Simulation summary

We ran DD-PBE0 on HSE06 geometries on the (Ge_Al + C_Al) complex in alpha-Al₂O₃ in R3̄c (charge +1, spin 1/2, about C3 symmetry, nucleus: Al with 6 O at 1.82 to 2.16 Å, 2.99 Å from the atom with the most spin, mean of 3 alike) and found that its quadrupole coupling eQVzz/h of ²⁷Al is 5.07 MHz and its net spin on the atom (in its Voronoi cell) is 0.003 electrons.
We ran r2SCAN on HSE06 geometries on a substitutional vanadium impurity at the Al site in wurtzite AlN in P6₃mc (charge -1, spin 3/2, about C1 symmetry, nucleus: Al with 4 N at 1.83 to 1.91 Å, 3.12 Å from the atom with the most spin) and found that its quadrupole coupling eQVzz/h of ²⁷Al is -4.70 MHz and its net spin on the atom (in its Voronoi cell) is 0.015 electrons.